crystal  space group  system  theory  remark  result  observed
tin lead oxide SnPb5O8  P2/m, No. 10  -  GGA-PBEsol  -  electron effective mass 0.49 m_e  -
alpha-As2Te3  C2/m  V substituting for Te (site 1 of 3), 16.7% V  rVV10  -  lattice constant a 12.69 Å; lattice constant b 4.015 Å; lattice constant c 11.35 Å; mean distance from the doped site to its 3 nearest neighbours 2.535 Å; change in volume per atom -8.284 %  -
TiTaNbMo6 intermetallic  Fmm2, No. 42  (110) face, 8.6 Å film  GGA-PBEsol  -  surface energy 3.18 J/m2  -
Sc3Rh2Al  P4/mmm  (110) surface, 9.1 Å film  GGA-PBEsol  -  work function 4.00 eV  -
silver zinc indium sulfide Ag2ZnIn2S5  Cm, No. 8  (010) face, 4.0 Å film  r2SCAN meta-GGA  -  ionization potential 5.67 eV  -
Al3PAs2  P63mc  (10-10) surface, 10.3 Å film  r2SCAN+D3(BJ)  -  ionization potential 5.60 eV  -
Au5Ag2Al intermetallic  Pbam, No. 55  (100) face, 8.4 Å film  GGA-PBEsol  -  density of states within about 0.2 eV of the Fermi level 0.347 states/eV per atom  -
GeSe2  I-42d, No. 122  substitutional Pb on the Ge site (PbGe), 1 in 10  HSE06 hybrid DFT  -  computed widest gap near the Fermi level 1.855 eV; computed gap between filled and empty levels 1.855 eV  undoped GeSe2 (amorphous): optical gap 2.2 eV (optical absorption)
Zr4Pd3PtSnGeSi2  Cm, No. 8  -  r2SCAN0  -  energy of mixing from Zr4Pt4SnGeSi2 and Zr4Pd4SnGeSi2 in the Pm structure 1.046 meV/atom  -
iron cobalt silicide Fe8Co2Si  C2/m, No. 12  (100) face, 6.9 Å film  HISS  doubtful: it includes the strain energy of another functional's geometry  surface energy 2.26 J/m2  -
scandium copper germanide ScCuGe  P-62m, No. 189  -  r2SCAN+SOC  -  density of states within about 0.2 eV of the Fermi level 0.152 states/eV per atom  -
manganese nitride Mn3N2  R-3c, No. 167  (0001) face, 9.1 Å film  DFT-LDA  doubtful: the result may owe much to the strain of another method's geometry  work function 5.43 eV  -